First-principles data

Task: estimate the PBE0-D3(BJ) result for the gas-phase reaction Lu(OMe)3 → LuH(OMe)2 + HCHO (remark: not checked against measurements).
Answer: ΔS of reaction at T = 298 K and p = 1 bar 162 J/(mol K)

Q: What does rev-vdW-DF2 give for the reaction Co(tmeda)Cl* + Al(CH3)3Cl* → Co(tmeda)(CH3)Cl* + Al(CH3)2Cl* on Co(0001) (tmeda: tetramethylethylenediamine) (remark: this method missed its lab check; a pose with a barely broken bond is lower; a bond is so stretched that an adsorbate may be little more than its pieces; the barrier may be far too high, as the path may not begin at the reactant's lowest pose; the path's real top is probably higher; only an estimate, as no saddle converged; a reactant or product has no intact minimum)?
A: The activation barrier with respect to the separately adsorbed reactants is 1.08 eV.

Q: What does r²SCAN+rVV10 give for the reaction O-H* + Zr(NMe2)4 → O-Zr(NMe2)3* + HNMe2 (first ligand exchange) on monoclinic ZrO2(-111), hydroxylated with 2.3 nm⁻² terminal OH, 2.3 nm⁻² bridging OH and 2.3 nm⁻² H2O (1.33 nm² cell) (remark: not checked against measurements; includes a rearrangement after desorption; other bonds change too)?
A: The desorption energy of the gas-phase product is -0.13 eV.

Q: What does harmonic transition-state theory on RPBE//rev-vdW-DF2 give for the reaction Si(CH3)2* → SiCH3* + CH3* on Pt(111)?
A: The log₁₀ of the forward rate constant k_f (s⁻¹) at 200 °C is 6.6, the log₁₀ of the forward rate constant k_f (s⁻¹) at 300 °C is 7.6, the log₁₀ of the forward rate constant k_f (s⁻¹) at 400 °C is 8.2 and the log10 of the site-normalized backward rate constant in s⁻¹ at unit coverages, 300 °C is 3.9.

Q: What does ωB97M-V/SMD//B3LYP-D4 give for Hf-O bond breaking by F⁻(aq) in HfO2 modeled as a Hf(OH)3-OHf(OH)3 cluster (2 further explicit waters, etchant at 1 mol/L, a path on which the metal first binds the new group) (remark: this method missed its lab check; the change with temperature is unreliable; the metal has fewer neighbors than in many solids, so may react far more easily than its film; the metal may hold too few waters; ωB97M-V's barriers on metals are below measured ones; forms with a further bridge, which can be much lower, were left out)?
A: The activation free energy at 80 °C (largest rise from the reactants or any earlier minimum) is 57.5 kJ/mol and the log₁₀(k_TST/s⁻¹) per bond (80 °C, [etchant] = 1 M) is 4.4.

Q: What does DFT-r2SCAN give for In_i in amorphous Zr2Al2O7 (charge +2, Fermi level at mid-gap, mean over cells' lowest sites) (remark: not checked against measurements; a learned potential made the glass)?
A: The solution energy referenced to bulk In is 1.30 eV and the solution energy referenced to the isolated In atom is -1.10 eV.

Q: What does r²SCAN+rVV10 give for one H2 molecule in Y2O3 glass (at one cell's lowest site, centred 2.44 Å from the nearest atom of the undisturbed glass, closest contact H to O 2.10 Å) (remark: not checked against measurements; a learned potential made the glass; for the intact gas, which may also react with the glass)?
A: The energy of solution from the gas phase (negative if energetically favourable) is -0.06 eV and the zero-point energy correction to the solution energy is 0.14 eV.

Q: What does RPBE on r²SCAN geometries give for La migration by the vacancy mechanism in Mo2C [Pbcn] (on Mo's site, paired with a vacancy of Mo, axes a < c < b) (remark: the same calculation in r2SCAN missed its lab check)?
A: The activation energy of diffusion at a fixed vacancy concentration is 1.84 eV.

Q: What does r²SCAN ΔSCF on r²SCAN+rVV10 geometries give for an O atom (in AlClHO; bonded to H and Al; accepting an H bond from O) of the adsorbed product of the step O-AlMeCl* + H2O → O-AlCl(OH)* + CH4 (earlier: AlMe2Cl monomer binds at O-H and loses Me as CH4) on hydroxylated hexagonal La2O3(0001) (10.0 OH/nm²) (coverage 0.83 per nm²) (remark: not checked against measurements; one of several forms of this termination; the surface is metastable, as it has a lower form; the product may have lower forms)?
A: The initial-state contribution to the O 1s core-level shift relative to O bonded to 2 H in gas-phase H2O is -1.96 eV.

Q: What does DFT-r2SCAN give for Be migration by the interstitial mechanism in Ni3Si [Pm-3m] (remark: not checked against measurements)?
A: The barrier to migration parallel to the (001) plane is 0.75 eV, the migration barrier in all three dimensions is 0.80 eV and the solution energy at the highest saddle point, relative to bulk Be is 3.11 eV.

Task: estimate the r²SCAN ΔSCF on r²SCAN+rVV10 geometries result for a C atom (in a molecule with no bond to the surface; bonded to 2 H, N and C; one of 8 alike) of intact adsorbed Hf(NEt2)4 on (0001)-oriented β-Si3N4 with surface concentrations of 6.0 × 10¹⁴ NH2/cm² and 6.0 × 10¹⁴ NH/cm² (coverage 0.67 per nm²) (remark: its lab check passed, but had no case like this).
Answer: C 1s core-level binding energy (CLBE, from the surface's pre-adsorption vacuum level, aligned to one measured peak) 289.70 eV

Q: What does rev-vdW-DF2 give for the elementary step Co(CO)4* → Co(CO)3* + CO* on CoSi(100) (Co/Si termination) precovered with 2.6 N(CH3)2 per nm² (1.17 nm² cell) (remark: this method missed its lab check on clean surfaces' barriers; an adsorbed state may be short-lived; it may split as it lands; the barrier may be too high, as the path starts above the reactants' lowest state; the saddle is mainly another motion than the bond's breaking)?
A: The activation energy (E_a) relative to the adsorbed reactant state is 0.46 eV.